First-principles data

An In atom (with a share of the trapped electrons; neighbours O at 2.21, 2.25, 2.28, 2.28 and 2.35 Å; nearest metal Ga at 2.81 Å; 1.78 Å from the defect) at an O vacancy (charge 0; the missing O was bonded to 2 In and 1 Ga; nearest metals Ga at 1.6 Å, In at 1.8 Å, In at 2.4 Å, Ga at 3.3 Å and Zn at 3.4 Å) in amorphous InGaZnO4 (cooled at 3 K/ps) was studied in DFT-r2SCAN (remark: such values missed their lab check, which had only other elements; a learned potential made the glass; the sign means little, as η is near 1), where its quadrupole coupling C_Q of ¹¹⁵In equals 141 MHz and its field-gradient asymmetry η equals 0.93.
Within LAK on r2SCAN geometries, an In atom (bonded to 6 O at 2.05 to 2.23 Å) in amorphous 3:1:2 indium-gallium-zinc oxide (defect-free, quenched sample 3) (remark: such values missed their lab check, which had only other elements; a learned potential made the glass) is found to have a quadrupole coupling C_Q of ¹¹⁵In of -177 MHz.
Within HSE06 on r2SCAN geometries, an In atom (with a share of the trapped electrons; neighbours O at 2.10, 2.10 and 2.13 Å; nearest metal Ga at 2.59 Å; 1.78 Å from the defect) at an O vacancy (charge 0; the missing O was bonded to 2 In and 1 Ga; nearest metals Ga at 1.5 Å, In at 1.8 Å, Zn at 3.2 Å, In at 3.3 Å and Zn at 3.4 Å) in amorphous 5:1:6 indium-gallium-zinc oxide (remark: such values missed their lab check, which had only other elements; a learned potential made the glass; includes a lasting rearrangement of the glass) is found to have a quadrupole coupling C_Q of ¹¹⁵In of -268 MHz and a field-gradient asymmetry η of 0.79.
An In atom (bonded to 5 O; 2.56 Å from the defect) at an O vacancy holding one H (charge +1; as H on metal; the missing O was bonded to 4 In; nearest metals In at 2.0 Å, In at 2.4 Å, In at 2.5 Å, In at 2.6 Å and In at 3.2 Å) in amorphous ternary oxide containing indium and gallium in a mole ratio of 3 to 1 was studied in DFT-r2SCAN (remark: such values missed their lab check, which had only other elements; a learned potential made the glass), where its quadrupole coupling C_Q of ¹¹⁵In equals -224 MHz and its field-gradient asymmetry η equals 0.77.
Within HSE06 on r2SCAN geometries, an In atom (bonded to 6 O; 2.53 Å from the defect) at interstitial H (charge -1; as a hydroxyl; nearest metals In at 2.4 Å, In at 2.5 Å, In at 2.5 Å, In at 2.6 Å and In at 3.1 Å) in amorphous 10:1:1 indium-gallium-zinc oxide (remark: such values missed their lab check, which had only other elements; a learned potential made the glass; it may ionize in a larger cell; metals trap two of the electrons, and in HSE06 such forms are almost never as stable as charge +1; includes a lasting rearrangement of the glass) is found to have a quadrupole coupling C_Q of ¹¹⁵In of -167 MHz.
An In atom (with a share of the trapped electrons; neighbours O at 2.11, 2.14, 2.26 and 2.35 Å; H at 2.25 Å; nearest metal In at 2.90 Å; 1.99 Å from the defect) at an O vacancy holding one H (charge -1; as H on metal; the missing O was bonded to 4 In; nearest metals In at 1.8 Å, In at 2.0 Å, In at 2.6 Å, In at 2.8 Å and In at 3.4 Å) in amorphous 4:1:1 indium-gallium-zinc oxide was studied in DFT-r2SCAN (remark: such values missed their lab check, which had only other elements; a learned potential made the glass; it may ionize in a larger cell; metals trap two of the electrons, and in HSE06 such forms are almost never as stable as charge +1; the sign means little, as η is near 1), where its quadrupole coupling C_Q of ¹¹⁵In equals 109 MHz and its field-gradient asymmetry η equals 0.98.
Within r2SCAN with semicore states, an In atom (bonded to 6 O at 2.07 to 2.28 Å) in amorphous ternary oxide containing indium and gallium in a mole ratio of 1 to 5 (defect-free, quenched sample 1) (remark: such values missed their lab check, which had only other elements; a learned potential made the glass) is found to have a quadrupole coupling C_Q of ¹¹⁵In of -232 MHz.
Within DFT-r2SCAN, an In atom (bonded to 6 O; 2.62 Å from the defect) at an O vacancy holding two H (charge +2; as one H on metal and a hydroxyl; the missing O was bonded to 4 In; nearest metals In at 2.0 Å, In at 2.3 Å, In at 2.4 Å, In at 3.0 Å and In at 3.7 Å) in amorphous In2O3 (remark: such values missed their lab check, which had only other elements; a learned potential made the glass) is found to have a quadrupole coupling C_Q of ¹¹⁵In of -187 MHz and a field-gradient asymmetry η of 0.51.
An In atom (bonded to 5 O at 2.09 to 2.21 Å) in amorphous 1:1:2 indium-gallium-zinc oxide (defect-free, quenched sample 6) was studied in LAK on r2SCAN geometries (remark: such values missed their lab check, which had only other elements; a learned potential made the glass), where its quadrupole coupling C_Q of ¹¹⁵In equals 212 MHz.
An In atom (bonded to 6 O at 2.06 to 2.38 Å) in amorphous 2:1:3 indium-gallium-zinc oxide (defect-free, quenched sample 2) was studied in HSE06 on r2SCAN geometries (remark: such values missed their lab check, which had only other elements; a learned potential made the glass; the sign means little, as η is near 1), where its quadrupole coupling C_Q of ¹¹⁵In equals -308 MHz.
Within DFT-r2SCAN, an In atom (bonded to 6 O; 2.50 Å from the defect) at interstitial H (charge -1; as a hydroxyl; nearest metals In at 2.4 Å, In at 2.5 Å, Ga at 2.8 Å, In at 2.9 Å and In at 3.0 Å) in amorphous ternary oxide containing indium and gallium in a mole ratio of 1 to 1 (remark: such values missed their lab check, which had only other elements; a learned potential made the glass; it may ionize in a larger cell; metals trap two of the electrons, and in HSE06 such forms are almost never as stable as charge +1; includes a lasting rearrangement of the glass) is found to have a quadrupole coupling C_Q of ¹¹⁵In of -118 MHz and a field-gradient asymmetry η of 0.60.
An In atom (bonded to 6 O; 3.61 Å from the defect) at interstitial H (charge +1; as a hydroxyl; nearest metals In at 2.4 Å, In at 2.5 Å, In at 2.6 Å, In at 2.8 Å and In at 3.3 Å) in amorphous ternary oxide containing indium and zinc in a mole ratio of 5 to 1 was studied in HSE06 on r2SCAN geometries (remark: such values missed their lab check, which had only other elements; a learned potential made the glass), where its quadrupole coupling C_Q of ¹¹⁵In equals -105 MHz.
An In atom (bonded to 6 O at 2.10 to 2.35 Å) in amorphous 2:1:1 indium-gallium-zinc oxide (defect-free, quenched sample 5) was studied in r2SCAN with semicore states (remark: such values missed their lab check, which had only other elements; a learned potential made the glass; the sign means little, as η is near 1), where its quadrupole coupling C_Q of ¹¹⁵In equals 227 MHz.
Within HSE06 on r2SCAN geometries, an In atom (bonded to 5 O at 2.05 to 2.25 Å) (the higher in coupling of 2 such) in amorphous 4:2:3 indium-gallium-zinc oxide (defect-free, quenched sample 6) (remark: such values missed their lab check, which had only other elements; a learned potential made the glass) is found to have a quadrupole coupling C_Q of ¹¹⁵In of 219 MHz.
An In atom (with a share of the trapped electrons; neighbours O at 2.06, 2.18, 2.21 and 2.35 Å; nearest metal In at 2.77 Å; 3.78 Å from the defect) at interstitial H (charge -1; as a hydroxyl; nearest metals Ga at 2.3 Å, Ga at 2.5 Å, In at 2.7 Å, Ga at 2.9 Å and In at 3.1 Å) in amorphous ternary oxide containing indium and gallium in a mole ratio of 1 to 2 was studied in HSE06 on r2SCAN geometries (remark: such values missed their lab check, which had only other elements; a learned potential made the glass; metals trap two of the electrons, and in HSE06 such forms are almost never as stable as charge +1), where its quadrupole coupling C_Q of ¹¹⁵In equals 329 MHz and its field-gradient asymmetry η equals 0.87.
An In atom (bonded to 6 O; to 5 O without the defect; 2.77 Å from the defect) at interstitial H (charge +1; as a hydroxyl; nearest metals Ga at 2.5 Å, Zn at 2.7 Å, In at 2.8 Å, Ga at 3.4 Å and Ga at 3.4 Å) in amorphous 1:3:2 indium-gallium-zinc oxide was studied in HSE06 on r2SCAN geometries (remark: such values missed their lab check, which had only other elements; a learned potential made the glass), where its quadrupole coupling C_Q of ¹¹⁵In equals 326 MHz.
An In atom (with a share of the trapped electrons; neighbours O at 2.09, 2.13, 2.31 and 2.32 Å; nearest metal Zn at 2.60 Å; 4.65 Å from the defect) at interstitial H (charge -1; as a hydroxyl; nearest metals Zn at 2.4 Å, Zn at 2.5 Å, Zn at 2.6 Å, Ga at 2.6 Å and Zn at 3.0 Å) in amorphous In-Ga-Zn oxide (In:Ga:Zn = 1:3:6) was studied in DFT-r2SCAN (remark: such values missed their lab check, which had only other elements; a learned potential made the glass; metals trap two of the electrons, and in HSE06 such forms are almost never as stable as charge +1; includes a lasting rearrangement of the glass), where its quadrupole coupling C_Q of ¹¹⁵In equals -394 MHz and its field-gradient asymmetry η equals 0.04.
Within LAK on r2SCAN geometries, an In atom (with a share of the trapped electrons; neighbours O at 2.09, 2.19 and 2.22 Å; nearest metal Zn at 2.75 Å; 2.31 Å from the defect) at interstitial H (charge -1; as a hydroxyl; nearest metals In at 2.3 Å, Zn at 2.4 Å, Zn at 2.5 Å, Zn at 2.5 Å and Zn at 2.6 Å) in amorphous ternary oxide containing indium and zinc in a mole ratio of 1 to 5 (remark: such values missed their lab check, which had only other elements; a learned potential made the glass; metals trap two of the electrons, and in HSE06 such forms are almost never as stable as charge +1) is found to have a quadrupole coupling C_Q of ¹¹⁵In of -315 MHz and a field-gradient asymmetry η of 0.21.
An In atom (bonded to 5 O and 1 H; to 6 O without the defect; 1.98 Å from the defect) at interstitial H (charge -1; as H on metal; nearest metals In at 1.9 Å, In at 2.0 Å, Ga at 2.8 Å, Ga at 3.0 Å and In at 3.3 Å) in amorphous 2:2:1 indium-gallium-zinc oxide was studied in LAK on r2SCAN geometries (remark: such values missed their lab check, which had only other elements; a learned potential made the glass; usually not the lowest form at this charge), where its quadrupole coupling C_Q of ¹¹⁵In equals 253 MHz.
Within LAK on r2SCAN geometries, an In atom (bonded to 5 O at 2.03 to 2.52 Å) in amorphous 1:4:1 indium-gallium-zinc oxide (defect-free, quenched sample 1) (remark: such values missed their lab check, which had only other elements; a learned potential made the glass) is found to have a quadrupole coupling C_Q of ¹¹⁵In of -242 MHz.
An In atom (bonded to 6 O at 2.05 to 2.44 Å) in amorphous ternary oxide containing indium and gallium in a mole ratio of 2 to 1 (defect-free, quenched sample 2) was studied in r2SCAN with semicore states (remark: such values missed their lab check, which had only other elements; a learned potential made the glass), where its quadrupole coupling C_Q of ¹¹⁵In equals -240 MHz.
Within HSE06 on r2SCAN geometries, an In atom (bonded to 6 O at 2.09 to 2.37 Å) in amorphous 2:3:1 indium-gallium-zinc oxide (defect-free, quenched sample 2) (remark: such values missed their lab check, which had only other elements; a learned potential made the glass) is found to have a quadrupole coupling C_Q of ¹¹⁵In of 317 MHz.